Y$_7$Pd$_3$(21$\bar{3}$0) surface (#186) by r²SCAN → specific surface energy 1.11 J/m2
NiPtO$_3$ (#14) by r²SCAN+U → shear modulus μ 92 GPa, elastic modulus 242 GPa
double perovskite Sr$_2$GdRuO$_6$ by r²SCAN → calculated density 6.30 g/cm^3, energy above the lowest-energy combination of other phases -15 meV/atom, cohesive energy E$_c$ 5.77 eV atom⁻¹
Cs$_4$Na$_2$La$_2$H$_3$F$_9$ (#221) by r²SCAN → magnetic moment per atom 0.00 μB per atom
ZrGa$_2$Ge(010) surface (#63), slab: large by BEEF-vdW, on RPBE's structures → adsorption energy ΔE_H calculated with the BEEF-vdW functional 0.13 eV, OH adsorption energy (BEEF-vdW) 0.08 eV, ΔE_H* − ΔE_OH* (BEEF-vdW) 0.05 eV
Cu11Mg2BeInSn5Te20 (P1) by r²SCAN+rVV10 → cell volume per atom 28.5 Å³ per atom
CmZn$_{15}$GaGe$_{15}$As$_{24}$P$_8$ (#1) by r²SCAN → cell volume per atom 22.1 Å³ per atom
MgW$_6$O$_{12}$(11$\bar{2}$0) surface (#148) by PET-MAD → adsorption energy of intact H$_2$ from a machine-learned potential, with geometries optimized by the same potential -0.56 eV